hybrid DFT (HSE06) predicts that Tl2NiBr5 (No. 107) has a max. atomic spin moment m_s of 1.149 Bohr magnetons.
r2SCAN+SOC predicts that α-oxygen (O) (external pressure of 3 GPa) has a max. atomic spin moment m_s of 0.834 Bohr magnetons and a maximum absolute site-resolved orbital moment m_orb of 0.001 Bohr magnetons.
DFT (PBEsol) predicts that NaFeO3 (No. 148) has a max. atomic spin moment m_s of 2.062 Bohr magnetons.
MGGAC gives WCrO4 (No. 71) a max. atomic spin moment m_s of 2.780 Bohr magnetons.